First-principles data

| Crystal | Space group | System | Functional | Remark | Result | experimental value |
|---|---|---|---|---|---|---|
| corundum (Al2O3) | - | Sb replacing Al, net spin moment: 1 μB for charge -3, 0 μB for charge -4, metastable defect configuration for charge -4 | DFT-HSE06 | one charge is never the lowest (negative U); an unsure charge correction | E(-4/-3) - E_VBM 7.87 eV; E_CBM - E(-4/-3) 0.24 eV | - |
| P_Se in free-standing monolayer 2H-MoSe2 | - | - | r2SCAN+rVV10 | such values missed their lab check | E(-1/0) - E_VBM 0.57 eV; E_CBM - E(-1/0) 1.00 eV; vacuum-referenced (0/-1) charge transition level -5.01 eV | - |
| sinoite (Si2ON2) | - | Nb replacing Si | G0W0@r2SCAN + r2SCAN relaxation energies | less sure for a partly filled d or f shell; a charge may not be stable; an unsure finite-size correction; the carriers may be the host's own; the host's gap may be too narrow; not converged with the cell's size; not checked against measurements | E(-3/-2) - E_VBM 7.10 eV | - |
| anosovite-type Ta3N5 | - | Al replacing Ta, Wyckoff position 8f, coordinated by 6 N at 2.09 Å on average | r2SCAN with HSE06 band edges | - | E(-2/+2) - E_VBM 0.97 eV; E_CBM - E(-2/+2) 1.30 eV | - |
| HfZrO4 | #65 | Si replacing Hf | DFT-HSE06 | the carriers may be the host's own; a charge may not be stable; the host's gap may be too narrow | E(-2/0) - E_VBM 4.98 eV; E_CBM - E(-2/0) 0.34 eV | - |
| monoclinic ZrO2 | - | complex of Cl replacing O and a missing O atom, most stable geometry for each charge state | DFT-r2SCAN | its two charges lie on unlike sites or axes; not checked against measurements | E(+1/+2) - E_VBM 3.47 eV; shift per unit pressure of the (+2/+1) defect level measured from the valence band edge, ET − EV 67 meV/GPa; pressure coefficient of EC − ε(+2/+1) -66 meV/GPa | - |
| a vacancy of W in free-standing monolayer WS2 (2H) under 4% biaxial tension | - | - | r2SCAN+rVV10+SOC | such values missed their lab check | E(-1/0) - E_VBM 0.58 eV; E_CBM - E(-1/0) 0.40 eV; vacuum-referenced (0/-1) charge transition level -5.09 eV; E(-2/-1) - E_VBM 1.50 eV; E_CBM - E(-2/-1) -0.52 eV; vacuum-referenced (-1/-2) charge transition level -4.17 eV | - |
| monoclinic HfO2 | - | Ag replacing Hf, net magnetization 1 μB (q = 0), 0 μB (q = -1) | DFT-HSE06 | one charge is never the lowest (negative U) | E(-1/0) - E_VBM 1.10 eV; E_CBM - E(-1/0) 4.62 eV | - |
| 3C-SiC | - | Ir replacing Si | r2SCAN with HSE06 band edges | spin-orbit coupling matters here, and is left out; less sure for a partly filled d or f shell; a charge may not be stable | E(+1/+2) - E_VBM 0.01 eV; E_CBM - E(+1/+2) 2.21 eV | - |
| C | #227 | nitrogen-vacancy (NV) center, most stable geometry for each charge state | HSEsol | - | E(0/+1) - E_VBM 0.94 eV; shift per unit pressure of the (+1/0) defect level measured from the valence band edge, ET − EV 3 meV/GPa; pressure coefficient of EC − ε(+1/0) 3 meV/GPa | - |
| zinc-blende SiGe | #216 | N replacing Si, chemically ordered alloy, most stable configuration at every charge state | DD-r2SCAN | not checked against measurements | E(0/+1) - E_VBM 0.41 eV; shift per unit pressure of the (+1/0) defect level measured from the valence band edge, ET − EV 3 meV/GPa; pressure coefficient of EC − ε(+1/0) -19 meV/GPa | - |
| AlN | - | missing Al atom, net spin moment: 1 μB for charge -2, 0 μB for charge -3, metastable defect configuration for charge -2 | DFT-HSE06 | - | E(-3/-2) - E_VBM 2.80 eV; E_CBM - E(-3/-2) 2.79 eV | - |
| 2H-WSe2 | P63/mmc | Nb on W's site | DD-RSH-CAM | may be too deep; less sure for a partly filled d or f shell; this method missed its lab check | E(-1/0) - E_VBM 0.19 eV; E_CBM - E(-1/0) 1.32 eV | - |
| α-Si3N4 | P31c | Hf on Si's site, on the 6c site with 4 N neighbours at a mean 1.74 Å | DD-RSH-CAM | spin-orbit coupling matters here, and is left out; less sure for a partly filled d or f shell; a charge may not be stable; the carriers may be the host's own | E(-2/-1) - E_VBM 6.23 eV; E_CBM - E(-2/-1) 1.02 eV; E(-3/-2) - E_VBM 6.32 eV; E_CBM - E(-3/-2) 0.93 eV; E(-4/-3) - E_VBM 6.46 eV; E_CBM - E(-4/-3) 0.79 eV | - |
| YAG (Y3Al5O12) | Ia-3d | Si on O's site | G0W0@r2SCAN + r2SCAN relaxation energies | an unsure finite-size correction; the host's gap may be too narrow; not converged with the cell's size; not checked against measurements | E(+4/+6) - E_VBM 2.57 eV; E(+2/+4) - E_VBM 4.35 eV | - |
| 2H-MoS2 | - | Au replacing Mo | r2SCAN+rVV10 with HSE06 band edges | spin-orbit coupling matters here, and is left out; less sure for a partly filled d or f shell | E(0/+1) - E_VBM 0.12 eV; E_CBM - E(0/+1) 1.35 eV; E(-1/0) - E_VBM 0.78 eV; E_CBM - E(-1/0) 0.70 eV | - |
| a vacancy of As beside a vacancy of As in free-standing monolayer arsenene (buckled honeycomb) | - | - | DFT-HSE06 | a lower state was found; such values missed their lab check | E(-1/0) - E_VBM 1.98 eV; E_CBM - E(-1/0) 0.29 eV; vacuum-referenced (0/-1) charge transition level -3.87 eV | - |
| Si | - | substitutional Co atom | DD-RSH-CAM | may be too deep; less sure for a partly filled d or f shell; this method missed its lab check | E(-1/0) - E_VBM 0.76 eV; E_CBM - E(-1/0) 0.33 eV | Si (Fd-3m): defect level above the valence band 0.39 eV (for Co, acceptor), defect level below the conduction band 0.53 eV (for Co, acceptor, Hall) |
| Ga-for-Sn substitution in suspended single-layer SnS with puckered (phosphorene-like) structure | - | - | r2SCAN+rVV10+SOC | one charge is never the lowest in HSE06 (negative U); such values missed their lab check | E(0/+1) - E_VBM 0.96 eV; E_CBM - E(0/+1) 0.83 eV; vacuum-referenced (+1/0) charge transition level -4.00 eV; E(-1/0) - E_VBM 1.02 eV; E_CBM - E(-1/0) 0.77 eV; vacuum-referenced (0/-1) charge transition level -3.95 eV | - |
| β-Ga2O3 | #12 | Cr at an interstitial site | r2SCAN with HSE06 band edges | a lower state may be missing; less sure for a partly filled d or f shell; the host's gap may be too narrow | E(0/+1) - E_VBM 3.77 eV; E_CBM - E(0/+1) 0.42 eV | - |
| low quartz (SiO2) | - | Pd replacing Si, net spin moment: 2 μB for charge 0, 1 μB for charge -1, metastable defect configuration for charge -1 | DFT-HSE06 | the spin is unsure; a lower state was found | E(-1/0) - E_VBM 2.92 eV; E_CBM - E(-1/0) 4.90 eV | - |
| GeSi3 | P-4m2 | interstitial As, an ordered alloy | G0W0@r2SCAN + r2SCAN relaxation energies | a lower state may be missing; a charge may not be stable; not converged with the cell's size; not checked against measurements | E(0/+1) - E_VBM 0.50 eV; E(-1/0) - E_VBM 0.67 eV | - |
| ceria (CeO2) | - | W at an interstitial site | DD-RSH-CAM | a lower state may be missing; spin-orbit coupling matters here, and is left out; less sure for a partly filled d or f shell; r2SCAN misplaces the host's 4f levels; an unsure finite-size correction; a charge may not be stable; this method missed its lab check | E(+5/+6) - E_VBM 2.12 eV; E_CBM - E(+5/+6) 3.01 eV | - |
| single Li atom adsorbed on a suspended 2H-MoTe2 monolayer | - | - | r2SCAN+rVV10 | the carrier is lower when delocalised; such values missed their lab check | E(-1/0) - E_VBM 1.51 eV; E_CBM - E(-1/0) -0.34 eV; vacuum-referenced (0/-1) charge transition level -3.56 eV | - |